First-principles data

* a-InGaZnO4 (cooling rate 3 K/ps), In atom (bonded to 6 O at 2.04 to 2.54 Å), quenched structure 8, no defects: LAK on r²SCAN geometries (remark: such values missed their lab check, which had only other elements; a learned potential made the glass) QCC C_Q for In-115 362 MHz
* non-crystalline In2O3, In atom (bonded to 6 O at 2.03 to 2.59 Å), quenched structure 4, no defects: r2SCAN meta-GGA (remark: such values missed their lab check, which had only other elements; a learned potential made the glass) QCC C_Q for In-115 -268 MHz, electric field gradient asymmetry parameter 0.67
* amorphous phase of In-Ga-Zn-O with 3:1:2 cation stoichiometry, In atom (bonded to 6 O; 3.94 Å from the defect) at an O vacancy (charge +2; the missing O was bonded to 1 In and 2 Zn; nearest metals Zn at 2.2 Å, In at 2.6 Å, Zn at 2.9 Å, Zn at 3.2 Å and In at 3.2 Å): HSE06 on r²SCAN geometries (remark: such values missed their lab check, which had only other elements; a learned potential made the glass) QCC C_Q for In-115 122 MHz
* amorphous phase of In-Ga-Zn-O with 10:1:1 cation stoichiometry, In atom (bonded to 5 O; 2.63 Å from the defect) at interstitial H (charge +1; as a hydroxyl; nearest metals Zn at 2.2 Å, In at 2.5 Å, In at 2.6 Å, In at 2.7 Å and In at 2.9 Å): HSE06 on r²SCAN geometries (remark: such values missed their lab check, which had only other elements; a learned potential made the glass) QCC C_Q for In-115 -254 MHz
* amorphous In-Zn oxide (In:Zn = 1:1), In atom (bonded to 4 O at 2.02 to 2.16 Å), defect-free, quenched sample 2: r²SCAN with semicore states (remark: such values missed their lab check, which had only other elements; a learned potential made the glass) QCC C_Q for In-115 305 MHz
* amorphous phase of In-Ga-Zn-O with 2:2:1 cation stoichiometry, In atom (bonded to 6 O at 2.10 to 2.27 Å), quenched structure 8, no defects: LAK on r²SCAN geometries (remark: such values missed their lab check, which had only other elements; a learned potential made the glass) QCC C_Q for In-115 184 MHz
* amorphous phase of In-Ga-Zn-O with 1:3:2 cation stoichiometry, In atom (bonded to 5 O; to 6 O without the defect; 2.46 Å from the defect) at an O vacancy (charge 0; the missing O was bonded to 3 In and 1 Ga; nearest metals Ga at 1.7 Å, In at 2.2 Å, In at 2.5 Å, In at 2.6 Å and Zn at 3.1 Å): LAK on r²SCAN geometries (remark: such values missed their lab check, which had only other elements; a learned potential made the glass) QCC C_Q for In-115 184 MHz
* amorphous In-Ga-Zn oxide (In:Ga:Zn = 5:1:6), In atom (bonded to 4 O; to 5 O without the defect; 2.40 Å from the defect) at an O vacancy (charge 0; the missing O was bonded to 1 In, 1 Ga and 1 Zn; nearest metals Ga at 1.5 Å, Zn at 1.7 Å, In at 2.4 Å, Zn at 3.2 Å and In at 3.7 Å): LAK on r²SCAN geometries (remark: such values missed their lab check, which had only other elements; a learned potential made the glass) QCC C_Q for In-115 -279 MHz
* amorphous In-Ga-Zn oxide (In:Ga:Zn = 4:2:3), In atom (bonded to 6 O; 3.27 Å from the defect) at interstitial H (charge -1; as a hydroxyl; nearest metals Zn at 2.5 Å, In at 2.7 Å, In at 2.7 Å, In at 2.9 Å and Ga at 3.1 Å): HSE06 on r²SCAN geometries (remark: such values missed their lab check, which had only other elements; a learned potential made the glass; it may ionize in a larger cell; metals trap two of the electrons, and in HSE06 such forms are almost never as stable as charge +1) QCC C_Q for In-115 -227 MHz
* a-InGaO (In:Ga = 3:1), In atom (bonded to 5 O; to 6 O without the defect; 3.64 Å from the defect) at an O vacancy holding one H (charge +1; as H on metal; the missing O was bonded to 2 In and 1 Ga; nearest metals Ga at 1.8 Å, In at 2.6 Å, In at 2.6 Å, Ga at 2.9 Å and In at 3.6 Å): r2SCAN meta-GGA (remark: such values missed their lab check, which had only other elements; a learned potential made the glass; the sign means little, as η is near 1) QCC C_Q for In-115 287 MHz, electric field gradient asymmetry parameter 0.91
* amorphous phase of In-Ga-Zn-O with 4:1:1 cation stoichiometry, In atom (bonded to 6 O at 2.12 to 2.33 Å), quenched structure 2, no defects: HSE06 on r²SCAN geometries (remark: such values missed their lab check, which had only other elements; a learned potential made the glass) QCC C_Q for In-115 152 MHz
* a-InGaO (In:Ga = 1:1), In atom (neighbours O at 2.09, 2.14, 2.14, 2.18 and 2.24 Å; nearest metal In at 3.05 Å; 2.13 Å from the defect) at an O vacancy (charge +2; the missing O was bonded to 2 In and 1 Ga; nearest metals In at 2.1 Å, Ga at 2.5 Å, In at 2.6 Å, In at 3.2 Å and In at 3.3 Å): HSE06 on r²SCAN geometries (remark: such values missed their lab check, which had only other elements; a learned potential made the glass; includes a lasting rearrangement of the glass) QCC C_Q for In-115 254 MHz, electric field gradient asymmetry parameter 0.18